With HSE06, we obtain for monoclinic NaLa2TaO6 (space group P2_1/c) (applied [010]–[100] shear of +1.5%) a theoretical band gap of 5.74 eV. Calculations on rhombohedral ordered Ga0.75Al0.25N (space group R3m) (+0.8% [11-20] uniaxial strain) with r2SCAN yield an energy relative to the unstrained cell of 0.671 meV/atom and a uniaxial stress, positive in tension of 2.405 GPa. With optB88-vdW, we obtain for hexagonal ScAgAl (space group P-6m2) an energy of formation of -0.41 eV per atom. With PBEsol, we obtain for Ca3N2 (space group P-3m1) (+2.4% biaxial strain in the (10-10) plane) a lowest optical phonon at the zone centre (negative if imaginary) of 105.6 cm⁻¹. Calculations on Rb2PoCl6 (space group Fm-3m) with PBEsol yield a bulk modulus of 13 GPa. Calculations on tetragonal ZrIr2Zn (space group P4/mmm) with HSE06 yield a bulk modulus of 221 GPa. Calculations on NaCd2InSe3S (space group Cm) with PBEsol yield an energy of formation of -0.68 eV per atom. Calculations on CuInTe2 (space group I-42d) with HISS yield a theoretical smallest direct gap of 1.482 eV. Experiment gives it a band gap of 0.96 eV (chalcopyrite, 300 K). With SevenNet-l3i5+D3(BJ) (machine-learned potential), we obtain for monoclinic Cd2Sn2As2BiSb (space group C2) (-1.2% [100] uniaxial strain) a volume of 31.5 Å³ per atom. With BLYP, we obtain for NiAs-type niobium(II) sulfide a lowest optical phonon at the zone centre (negative if imaginary) of 131.8 cm⁻¹. With r2SCAN, we obtain for pyrite-type silicon(IV) oxide (space group Pa-3) a static permittivity of 14.3. When SiO2 (amorphous, fused quartz) is measured, the static permittivity is 3.9 (at 1 MHz). With mBJ, we obtain for Zn4Pb2Se4TeS (space group Cm) (on the lattice of Zn4Hg2Se4TeS) a theoretical smallest direct gap of 1.240 eV. Calculations on trigonal HfZrTiTe6 (space group P3m1) with PBEsol (remark: doubtful: it includes the strain energy of another functional's geometry) yield an energy of formation of -0.77 eV per atom. Calculations on tetragonal CrRh4 (space group I4/mmm) with LAK yield a volume of 14.0 Å³ per atom. Calculations on rhombohedral In4AlNSb4 (space group R3m) with r2SCAN yield a density of 5.481 g/cm³, a mean distance to the nearest neighbour of 2.592 Å, a lattice constant a of 4.374 Å, a lattice constant c of 54.16 Å and a mean distance from the N site to its 4 nearest neighbours of 2.458 Å. Calculations on CuAu-ordered In0.5Ga0.5P (space group P-4m2) (-0.5% [001] uniaxial strain) with MACE-MPA-0 (machine-learned potential) yield an energy relative to the unstrained cell of 0.127 meV/atom and a uniaxial stress, positive in tension of -0.344 GPa.